transition-state theory on RPBE//r2SCAN+rVV10 predicts that the reaction O-SiHCl2* + H2O → O-SiHCl(OH)* + HCl (co-reactant's ligand exchange; following O-H* + SiHCl3 → O-SiHCl2* + HCl; the grafted Si is bonded to one O of the surface) on amorphous SiO2 with 4.1 OH per nm² (1.45 nm² cell) (remark: r2SCAN+rVV10 missed its lab check on barriers; one patch of a glass that a learned potential made) has a log10 of the reaction rate per free site in s⁻¹ from the gas at 1 Torr and 100 °C of -5.6, a log10 of the reaction rate per free site in s⁻¹ from the gas at 1 Torr and 200 °C of -4.2, a log10 of the reaction rate per free site in s⁻¹ from the gas at 1 Torr and 300 °C of -3.3 and a log10 of the reaction rate per free site in s⁻¹ from the gas at 1 Torr and 400 °C of -2.6.
transition-state theory on HSE06-D3(BJ)//r2SCAN+rVV10 with a CCSD(T) cluster correction gives the reaction SiH4(g) + Cl* → H* + SiH3Cl(g) (exchange with a surface group; the two bonds swap partners) at a surface Si atom on Cl-terminated Si(111) (surface cell area 1.15 nm²) (remark: not checked against measurements) a log10 of the reaction rate per free site in s⁻¹ from the gas at 1 Torr and 400 °C of -14.1, a log10 of the reaction rate per free site in s⁻¹ from the gas at 1 Torr and 600 °C of -10.3, a log10 of the reaction rate per free site in s⁻¹ from the gas at 1 Torr and 800 °C of -7.9 and a log10 of the reaction rate per free site in s⁻¹ from the gas at 1 Torr and 1000 °C of -6.2.